| Crystal | System | Method | Remark | Binding energy (positive if bound) relative to interstitial F 4.5 Å into the amorphous Si3N4 (Fermi level at the VBM of Si) [eV] | Binding energy (positive if bound) relative to interstitial F 4.5 Å into the amorphous Si3N4 (Fermi level at mid-gap of Si) [eV] | Binding energy (positive if bound) relative to interstitial F 4.5 Å into the amorphous Si3N4 (Fermi level at the CBM of Si) [eV] |
|---|---|---|---|---|---|---|
| an N vacancy with added F near the interface of Si3N4 on Si(001) | 0.1 Å into the Si from interface 1 | r2SCAN | one site in one model; not checked against measurements | 2.76 | 2.48 | 1.90 |